{"compound": "zinc-blende magnesium telluride", "method": "DFT (PBE)", "m_e* [m_e]": 0.17}
{"compound": "ScAl2N3", "space_group": "I-4m2", "system": "with the lattice vectors of GaAl2N3", "method": "DFT (r2SCAN)", "m_e* [m_e]": 0.48}
{"compound": "CaMg2Sb2", "space_group": "P-3m1", "system": "at 3 GPa", "method": "DFT (PBEsol)", "m_e* [m_e]": 0.29}
{"compound": "zinc-blende cadmium(II) sulfide", "system": "-3.6% (001) biaxial strain", "observed": "unstrained CdS (P63mc): electron mass = 0.2 m_e (0 K)", "method": "DFT (PBE)", "m_e* [m_e]": 0.12}